First-principles data

formula; case; functional; remark; result
InP; v_P center, minimum-energy configuration at every charge state; HSE; -; "lowest principal value of the elastic dipole (positive if it expands the crystal) (charge +1, Fermi level at the valence band top) -7.8 eV; middle principal value of the elastic dipole (positive if it expands the crystal) (charge +1, Fermi level at the valence band top) -1.7 eV; highest principal value of the elastic dipole (positive if it expands the crystal) (charge +1, Fermi level at the valence band top) -0.2 eV"
gas-phase dissociative electron attachment e⁻ + InMe2(SMe) → InMe2 + SMe⁻; -; ωB97M-V//ωB97X-D3(BJ); not checked against measurements; thermochemical threshold energy at 0 K 1.34 eV
orthorhombic (Pca2_1) HfO2(001) ferroelectric capacitor with Ti(0001) electrodes at zero bias; 8 cation layers thick, hcp Ti strained to match the film, abrupt interfaces, single domain, polarization relative to cubic fluorite; PBEsol with a finer k-mesh on r2SCAN+rVV10 geometries; "the same calculation in r2SCAN+rVV10 missed its lab check; includes any change in the interface's bonding"; change in the electron barrier on polarization switching (pointing away from the electrode minus toward it) 0.26 eV
interstitial O atom in the vicinity of the a-HfO2/a-SiO2 interface; 1.8 Å into the amorphous HfO2 from interface 2, bonded to 4 Hf at charge +2, bonded to 2 Hf + 1 Si at charge -2, Fermi level at the VBM of amorphous HfO2, against O2 molecules; HISS; "one site in one model; includes a wider rearrangement of the stack; the defect moves or rebonds away from this site; not converged with the cell's size; its depth differs with its charge; not checked against measurements"; formation energy (charge -2) 4.86 eV